Simulation summary

interstitial molecular O₂ in amorphous In-Ga-Zn-O with In:Ga:Zn of 2:1:3, at a site beside a void where it rests at charge 0 as a triplet O2 molecule, with O bonded to In at 2.63 Å, and O bonded to no metal
functional: HISS
remark: a learned potential made the glass; not checked against measurements, and a related check on crystals missed; one site in one model
defect correlation energy U_eff: -0.10 eV

interstitial O in amorphous In-Ga-Zn oxide (In:Ga:Zn = 3:1:1), at a site where it rests at charge 0 as a peroxide ion, with O bonded to In at 2.11 Å, In at 2.11 Å, and O bonded to Zn at 2.06 Å, In at 2.15 Å
functional: HSE
remark: a learned potential made the glass; not checked against measurements, and a related check on crystals missed; a single hole may be bound too weakly; one site in one model; a lower form of another sort isn't counted
defect correlation energy U_eff: -1.41 eV

an interstitial O2 molecule in amorphous InGaZnO4 of low density (5.53 g/cm³), at a site beside a void where it rests at charge 0 as a triplet O2 molecule, with O bonded to no metal, and O bonded to no metal
functional: HSE06 (relaxed in HSE06)
remark: a learned potential made the glass; not checked against measurements, and a related check on crystals missed; one site in one model; includes a lasting rearrangement of the glass
defect correlation energy U_eff: 0.74 eV

interstitial O in amorphous In-Ga-Zn oxide (In:Ga:Zn = 2:1:1), at a site where it rests at charge 0 as a peroxide ion, with O bonded to In at 2.19 Å, In at 2.19 Å, and O bonded to Zn at 1.94 Å, Zn at 2.04 Å
functional: HSE06 (relaxed in HSE06)
remark: a learned potential made the glass; not checked against measurements, and a related check on crystals missed; one site in one model
defect correlation energy U_eff: -0.68 eV

V_N near the Si₂N₂O/Si(001) interface, 1.7 Å into the amorphous Si2N2O from interface 2, at a site bonded to 3 Si
functional: HSE
remark: one site in one model; a nearby site is lower; a lower state of another sort isn't counted; this method missed its lab check
effective electron correlation energy, U_eff, of the defect in charge state 0: 0.36 eV

interstitial O₂ in amorphous In-Ga-O (In:Ga = 1:2), at a site beside a void where it rests at charge 0 as a triplet O2 molecule, with O bonded to Ga at 2.26 Å, and O bonded to no metal
functional: DD-PBE0
remark: a learned potential made the glass; not checked against measurements, and a related check on crystals missed; one site in one model
defect correlation energy U_eff: 0.83 eV

interstitial O near the interface of HfO2/SiO2 on Si(001), 0.6 Å into the Si from interface 1, the upper (001) face of Si against SiO2, bonded to 2 Si at charge 0, bonded to 2 Si at charge -2
functional: r²SCAN
remark: one site in one model; not converged with the cell's size; the same calculation in HSE06 missed its lab check
effective electron correlation energy, U_eff, of the defect in charge state -1: -3.40 eV

interstitial hydrogen close to the interface between Al₂O₃ and GaN(0001), 5.1 Å into the amorphous Al2O3 from interface 1, the Ga face, (0001), of GaN against Al2O3, bonded to 1 O at charge +1, bonded to 1 Al at charge -1
functional: HISS
remark: one site in one model; includes a wider rearrangement of the stack; the H stays a proton, with its electrons on the stack's own atoms; the same calculation in HSE06 missed its lab check
effective electron correlation energy, U_eff, of the defect in charge state 0: -4.12 eV